Calculated properties

According to r2SCAN+rVV10, a two-dimensional structure of In2 S1 Se2 (space group C2/m) (2-layer-thick film) has a cleavage energy Ecl of 0.26 J m-2.

According to SCAN, Cd1 Pb4 S3 Te2 (space group Immm) has a reciprocal of the direction-averaged inverse hole effective mass of 0.150 m_0.

At the r2SCAN level, Ca3 Se1 Te2 (space group P-3m1) shows a V/N of 30.3 A^3/atom.

At the r2SCAN level, the (110) surface plane of Ag2 Ca3 Zn1 (space group P4/mmm) (7.7 Å slab) shows an average nearest-neighbour interatomic distance of 3.099 Å, a vertical distance between the film's topmost and bottommost nuclei of 5.182 Å and a shortest nearest-neighbor distance of 3.019 Å.

According to vdW-DF2, Ag1 Te2 Zn1 (space group I-42d) has a theoretical energy band gap of 0.00 eV.

According to PET-OMat-S (machine-learned potential), the (101) surface plane of Co2 Sb2 Sr1 (space group I4/mmm) (12.0 Å slab) has a surface energy γ of 0.70 J m-2.

According to HSE12, a two-dimensional structure of As1 S2 Tl1 (space group P-1) (2-layer-thick film) has a VBM depth below vacuum of 5.44 eV.

At the PBEsol level, Ni1 Y1 Zn11 (space group P-1) shows a mean density of states in a window of roughly ±0.4 eV centred on EF of 0.360 states/eV per atom.

According to BEEF-vdW, the (10-10) surface of TaNiSi (space group P-62m) (5.3 Å film) has a mean density of states in a window of roughly ±0.2 eV centred on EF of 0.945 states/eV per atom.

According to r2SCAN, the (100) surface plane of Fe2 Ge2 Y1 (space group I4/mmm) (5.9 Å slab) has a magnetic moment of 0.87 Bohr magnetons per atom.

At the PET-MAD-S 1.6 (machine-learned potential) level, B4AlSbP2As2 (space group Imm2) (remark: doubtful: the cell and its end members may not have kept one structure) shows a ΔH_mix relative to B4AlP3As2 (Imm2) and B4AlSb3As2 (Imm2) of 22.20 meV atom⁻¹.

According to LDA, Y_Sn in yuanjiangite (AuSn) (Y doping level: 25%) has a mean density of states in a window of roughly ±0.4 eV centred on EF of 0.422 states/eV per atom.

At the r2SCAN+D3(BJ) level, a two-dimensional structure of indium(II) sulfide (space group R-3m) (2-layer-thick film) shows a VBM depth below vacuum of 6.33 eV.

At the r2SCAN level, the (001) surface plane of plutonium dodecaboride (space group Fm-3m) (7.4 Å slab) shows a mean density of states in a window of roughly ±0.2 eV centred on EF of 0.178 states/eV per atom, a spin polarization near EF of 3.86 % and a max. atomic spin moment ms of 4.844 μ_B.

According to HSE06, the (111) surface plane of As1 Ni2 (space group Fm-3m) (9.3 Å slab) has a work function φ of 4.88 eV.

At the HSE06 level, Ga substituting for In (site 1 of 4) in a sheet of In4Se3S (6.25% Ga) shows a VBM depth below vacuum of 6.53 eV.

At the BLYP level, the (001) surface plane of C1 In2 Ti4 (space group I41/amd) (19.1 Å slab) shows a work function φ of 3.68 eV.

At the PBEsol level, neutral V_Te (next to 6 Sr) in Ca1 Sr4 Te5 (space group I4/mmm) (calculated in a cell of 30 atoms) (remark: doubtful) shows a cell spin magnetic moment of 0.168 μ_B and a max. atomic spin moment ms of 0.007 μ_B.

At the rVV10 level, a two-dimensional structure of Mo1 S1 Se1 (space group Pnnm) (1 layer thick) shows a cleavage energy Ecl of 0.46 J m-2.

At the r2SCAN level, the (010) surface plane of Mn1 N3 Sr1 Zr1 (space group P21/m) (9.9 Å slab) shows a max. atomic spin moment ms of 2.352 μ_B.

At the r2SCAN level, Ge substituting for Mg in MgSiO3 post-perovskite (space group Cmcm) (1 in 6) shows a ΔE_sub of 5.56 eV.

At the optPBE-vdW level, neutral V_Ir (4-fold site) in Ga2 Ir2 La1 (space group P4/nmm) (30 atoms per supercell, pure elements as reference) (remark: doubtful: it includes the strain energy of another functional's geometry) shows a formation enthalpy of 1.24 eV.

At the PBEsol level, the (110) surface plane of Fe1 Ta2 V1 (space group Fm-3m) (4.3 Å slab) shows a work function φ of 4.55 eV.

At the PET-OMat-S (machine-learned potential) level, neutral Ni_Ge in Ge1 La2 Ni2 Si1 (space group P4mm) (24 atoms per supercell, pure elements as reference) shows a formation enthalpy of 1.57 eV.

At the HSE06 level, the (001) surface of MgZrSn (space group P4/nmm) (7.8 Å film) shows a work function φ of 4.25 eV.

At the r2SCAN level, the (10-10) surface plane of Co2 Nb1 (space group P63/mmc) (12.2 Å slab) (remark: doubtful) shows a work function φ of 4.11 eV.

At the r2SCAN+SOC level, Br2 Cl4 Cs2 Hf1 (space group C2/m) shows a theoretical minimum direct band gap of 4.098 eV.

According to PET-OMat-S (machine-learned potential), Se_Br (1-fold site) in rubidium hexabromotellurate(IV) (space group I4/m) (site fraction 1/24) has a ΔE_sub of 1.85 eV.

According to mBEEF, the (111) surface plane of Cr1 Ir3 (space group Pm-3m) (8.7 Å slab) (remark: doubtful) has a work function φ of 5.41 eV.

At the TM level, the (101) surface plane of Ga1 K1 Po2 (space group I4/mcm) (11.0 Å slab) shows a VBM depth below vacuum of 4.47 eV.

At the HISS+SOC level, the (110) surface plane of Cl6 Cs2 K1 Rh1 (space group Fm-3m) (7.4 Å slab) shows a theoretical energy band gap of 4.24 eV.

At the BLYP level, SrNi10Au2B6 (space group P1) (far pair) shows a mean density of states in a window of roughly ±0.4 eV centred on EF of 0.450 states/eV per atom.